DFT results

SrCuSi (P-6m2), on the lattice of SrGaSi / WC / density of states within about 0.2 eV of the Fermi energy: 0.618 states/eV per atom / average vF: 4.806 10⁵ m/s
TiTa₂ZrB₄ (Pmm2) / rev-vdW-DF2 / density of states within about 0.2 eV of the Fermi energy: 0.378 states/eV per atom
Sc2MoAl5 (I4mm) / MS-PBEl / density of states within about 0.2 eV of the Fermi energy: 0.441 states/eV per atom
AuPtRhSc (Pmmm) / HSEsol / density of states within about 0.2 eV of the Fermi energy: 0.537 states/eV per atom / average vF: 4.601 10⁵ m/s
AlInCaGe₂ (P3m1) / DFT (PBEsol) / density of states within about 0.2 eV of the Fermi energy: 0.130 states/eV per atom / G_VRH: 31.78 GPa / Hill Young's modulus EH: 79.91 GPa / single-crystal elastic constant C11: 110.8 GPa / single-crystal elastic constant C12: 41.21 GPa / single-crystal elastic constant C13: 29.62 GPa
PdLaSi (P6̄m2), +2.4% uniaxial strain along [1-100], other dimensions held / vdW-DF-cx (remark: doubtful: it relaxed to a cell whose proportions differ from the given one's by over 8%) / density of states within about 0.2 eV of the Fermi energy: 0.710 states/eV per atom / average vF: 3.746 10⁵ m/s / E_strained − E_unstrained: 5.484 meV/atom / uniaxial stress σ (positive in tension): 3.392 GPa
CuNi₂Ta (P4/mmm) / hybrid DFT (HSE06) / density of states within about 0.2 eV of the Fermi energy: 0.655 states/eV per atom / average vF: 3.572 10⁵ m/s
Ca2Zn2SiGe (P-6m2) / DFT (PBEsol) / density of states within about 0.2 eV of the Fermi energy: 0.219 states/eV per atom / G_VRH: 44.54 GPa / Hill Young's modulus EH: 106.0 GPa / single-crystal elastic constant C11: 158.1 GPa / single-crystal elastic constant C12: 34.44 GPa / single-crystal elastic constant C13: 31.38 GPa